{"formula": "Si4O5N2 with an amorphous structure", "case": "one HCl molecule", "xc": "r²SCAN on r²SCAN+rVV10 geometries", "remark": "not checked against measurements; a learned potential made the glass; for the intact gas, which may also react with the glass", "solution energy at the lowest site (from the free gas, negative if bound, median over 5 cells) [eV]": 0.04}